Calculations on the complex formed by Hf on the Al site and Mg on the Al site in theta-Al<sub>2</sub>O<sub>3</sub> in C2/m (charge +1, spin 1/2, on the Al site with 6 O at a mean 1.93 Å and the Al site with 6 O at a mean 1.93 Å, about C1 symmetry, nucleus: Al with 4 O at 1.73 to 1.83 Å, 1.83 Å from the atom with the most spin) with HSE06 hybrid DFT (remark: HSE06, which gave the structure, may spread the hole too far; the isotropic part lacks core polarization) yield an isotropic ²⁷Al HFCC of -22.1 MHz and a ²⁷Al dipolar hyperfine coupling b (A<sub>∥</sub> = a<sub>iso</sub> + 2b) of 1.27 MHz.
Calculations on Ta on Al's site in wurtzite AlN in P63mc (charge +1, spin 1/2, about Cs symmetry, nucleus: Al with 4 N at 1.87 to 1.89 Å, 3.22 Å from the atom with the most spin, mean of 2 alike) with r²SCAN on HSE06 geometries (remark: the isotropic part lacks core polarization) yield an isotropic ²⁷Al HFCC of 9.14 MHz and a ²⁷Al dipolar hyperfine coupling b (A<sub>∥</sub> = a<sub>iso</sub> + 2b) of 0.97 MHz.